At the DFT-r2SCAN level, the (10-12) facet of Ba₃SrNb₂O₉ (space group No. 164) (remark: may be polar) shows a specific surface energy of 1.11 J/m2. At the r²SCANh level, Ca2BiO2(AsO4) (space group Cmc21) shows a theoretical band-gap energy of 4.51 eV.